| formula | symmetry | system | method | volume [Å³/atom] |
|---|---|---|---|---|
| SnAl2PbO6 | P-3m1 | - | SevenNet-l3i5 (machine-learned potential) | 12.5 |
| Nb3TaP4 | R-3m | - | r²SCAN | 16.2 |
| SnSi4C5 | Imm2 | -3% biaxial strain in the (001) plane | GGA-PBE | 11.0 |
| Al2GaInSe6 | R3 | - | MACE-MPA-0+D3(BJ) (machine-learned potential) | 21.6 |